crystal  symmetry  case  method  result
tetragonal Fe<sub>6</sub>PtPdNi<sub>2</sub>  P4mm  -4.5% biaxial strain in the (001) plane  TM  D(E) averaged from about 0.2 eV below to about 0.2 eV above E<sub>F</sub> 0.666 states/eV per atom; spin polarization near E<sub>F</sub> -48.73 %; highest spin magnetic moment among all atomic sites 2.729 μB
Hf2NbAl  Cmcm  -1% uniaxial strain along [001]  r²SCAN+SOC  D(E) averaged from about 0.2 eV below to about 0.2 eV above E<sub>F</sub> 0.767 states/eV per atom
tetragonal SrLi<sub>4</sub>Ge<sub>3</sub>  P4/mmm  -  MS-PBEl  D(E) averaged from about 0.2 eV below to about 0.2 eV above E<sub>F</sub> 0.456 states/eV per atom
A15 V3Si  Pm-3n  -0.5% uniaxial strain along [110]  r2SCAN  D(E) averaged from about 0.2 eV below to about 0.2 eV above E<sub>F</sub> 1.414 states/eV per atom; strain energy per atom -0.350 meV atom⁻¹; applied uniaxial stress (σ > 0 for tension) -0.327 GPa